Formula  Space group  Case  Theory  Remark  Result
reaction Ti(CH3)Cl3* → Ti(CH3)Cl2* + Cl* on Al-terminated γ-TiAl(110) precovered with 8.8 Cl per nm²  -  1.37 nm² cell  r2SCAN+rVV10//rev-vdW-DF2  the same calculation in rev-vdW-DF2 missed its lab check on clean surfaces' barriers; the surface itself rearranges; counts from the reactant's rearranged layer; the top may be too high, as its layer is in a higher form than the reactant's; the search may have missed a lower arrangement of the layer; may include a further rebuilding of the surface; the layer is metastable; only an estimate, as no saddle converged; the slab's lower magnetic state isn't used; it binds differently on the clean surface  energy of the transition state less that on the clean surface, both relative to the gas 4.11 eV
non-crystalline In–Ga–Zn oxide with [In]:[Ga]:[Zn] = 2:1:2  -  hydroxyl's O at interstitial H (charge +1)  LAK on r2SCAN geometries  such values missed their lab check; a learned potential made the glass; some sites aren't minima in HSE06; some sites include a lasting rearrangement of the glass  size of the quadrupole coupling C_Q of ¹⁷O (mean over 28 sites) 5.36 MHz; size of the quadrupole coupling C_Q of ¹⁷O (lowest of 28 sites) 3.11 MHz; size of the quadrupole coupling C_Q of ¹⁷O (highest of 28 sites) 7.16 MHz; scatter (1σ) of the size of the quadrupole coupling C_Q of ¹⁷O (over 28 sites) 1.03 MHz; size of the quadrupole coupling C_Q of ¹⁷O (mean over the 4 sites where it's bonded to 2 In) 6.02 MHz; size of the quadrupole coupling C_Q of ¹⁷O (mean over the 3 sites where it's bonded to 2 In and 1 Ga) 4.06 MHz
TiSi  Pnma  I interstitial, I takes a site of Si and pushes that atom out, under 1 bar of I2, if no compound forms  RPBE on rescaled r2SCAN geometries  not checked against measurements; the lowest interstitial has a host atom off its site, which may take a high barrier to reach; in the undisturbed crystal it would dissolve less, bind to vacancies much more strongly and perhaps move faster; the small cell strains the interstitial, raising its energy  log10 of the solubility in I atoms per host atom (100 °C) -113.9; log10 of the solubility in I atoms per host atom (400 °C) -65.3; log10 of the solubility in I atoms per host atom (800 °C) -42.7
diamond cubic Si  Fd-3m  Sn on Si's site next to Zn on Si's site, net spin 0 μB at charge 0 and 1 μB at charge -1  r²SCAN  other motions may carry the capture; such barriers missed their lab check, and real ones can be far lower  Marcus capture barrier (hole capture at charge -1) 0.15 eV
gaseous GaMe(OMe)2  -  name: dimethoxo(methyl)gallium  binary-encounter-Bethe (BEB) theory on G0W0 levels//ωB97X-D3(BJ)  not checked against measurements  electron-impact ionization rate coefficient (Maxwellian electrons, kT = 2 eV) 2.9e-16 m³/s; electron-impact ionization rate coefficient (Maxwellian electrons, kT = 3 eV) 2.6e-15 m³/s; electron-impact ionization rate coefficient (Maxwellian electrons, kT = 5 eV) 1.8e-14 m³/s; electron-impact ionization rate coefficient (Maxwellian electrons, kT = 10 eV) 1e-13 m³/s
non-crystalline In–Ga–Zn oxide with [In]:[Ga]:[Zn] = 5:1:3  -  Ga atom (bonded to 4 O; 3.37 Å from the defect) at an O vacancy holding one H (charge +1; as H on metal; the missing O was bonded to 3 In and 1 Zn; nearest metals Zn at 1.9 Å, In at 2.1 Å, In at 2.2 Å, In at 2.8 Å and Zn at 3.0 Å)  HSE06 on r2SCAN geometries  such values missed their lab check; a learned potential made the glass  quadrupole coupling C_Q of ⁷¹Ga -20.2 MHz
gaseous Hf(OMe)3(OSiMe3)  -  name: trimethoxo(trimethylsiloxo)hafnium  binary-encounter-Bethe (BEB) theory on G0W0 levels//ωB97X-D3(BJ)  not checked against measurements  peak total electron-impact ionization cross section 33.9 Å²; electron energy at the peak of the ionization cross section 77 eV
hydroxylated monoclinic HfO2(-111) with terminal and bridging OH densities of 2.3 and 2.3 nm⁻² respectively  -  band of the torsion of OH bonded to Hf (mixed with the motion of the slab's own bonds; one mode per cell) at the reacting site before the step O-H* + TaCl5 → O-TaCl4* + HCl, 1.3 nm² cell  PBEsol  not checked against measurements; less sure, as it couples to atoms that were held; rough, from few k-points  infrared intensity (per cell, summed over both in-plane directions) 200 km/mol
clean (10-10)-oriented GaN surface  -  surface Ga atom (bonded to 3 N, and to N of the adsorbate; level with the adsorbate-free surface's top heavy atom; one of 2 alike) beside the adsorbed product of the step N2H4 → NHNH2* + H* (N2H4 dissociates at a bond to H), coverage 1.01 per nm²  HSE06 ΔSCF on r2SCAN+rVV10 geometries  its lab check passed, but had no case like this; its calibration, in a metal, may not carry over; the product may have lower forms  core-level Ga 2p3/2 binding energy (from the vacuum level of the adsorbate-free surface, calibrated to one measured line) 1121.78 eV
Ni interstitial in a-Ta3N5  -  charge 0, mean over cells  HSE06 on r2SCAN geometries  not checked against measurements; a learned potential made the glass; charge or spin leaves the guest in some cells; an electronic state is unsure  barrier to migrate 10 Å from its lowest site 1.69 eV
Si–N scission by OH⁻(aq) at Si(NH2)2-NH in cyclo-Si(NH2)2NH(SiH2NH)3 (Si3N4 cluster model)  -  3 further explicit waters, etchant at 1 mol/L, an alternative to the lowest path found, associative path  PBE0-D3(BJ)/SMD//B3LYP-D4  this method missed its lab check; ωB97M-V's Si-N barriers are far below those from measured etch rates  Gibbs energy barrier at 25 °C (largest rise from the reactants or any minimum reached first) 80.4 kJ/mol
gaseous HfCp(OH)3  -  name: (cyclopentadienyl)trihydroxohafnium  G0W0@ωB97X-D3(BJ)//ωB97X-D3(BJ)  not checked against measurements  binding energy of occupied level 7 (counted from the highest, with levels of like energy grouped) 14.0 eV; binding energy of occupied level 8 (counted from the highest, with levels of like energy grouped) 16.2 eV; binding energy of occupied level 9 (counted from the highest, with levels of like energy grouped) 17.8 eV; binding energy of occupied level 10 (counted from the highest, with levels of like energy grouped) 18.3 eV; binding energy of occupied level 11 (counted from the highest, with levels of like energy grouped) 22.8 eV; binding energy of occupied level 12 (counted from the highest, with levels of like energy grouped) 27.3 eV